| Compound | Symmetry | Case | Theory | Result |
|---|---|---|---|---|
| Ta4CoCu3Al4 intermetallic | No. 38 | - | r2SCAN | cell parameter a 8.018 Å; length of lattice vector b 5.016 Å; unit-cell edge length c 8.478 Å; volumetric mass density 10.53 g/cm³; ⟨dNN⟩ 2.536 Å; shortest Co–neighbor distance in the first coordination shell 2.378 Å |
| platinum oxide Pt5O8 | No. 216 | at the lattice parameters of Ni5O8 | r2SCAN | ⟨dNN⟩ 1.937 Å; average first-shell bond length around the Pt site 1.953 Å |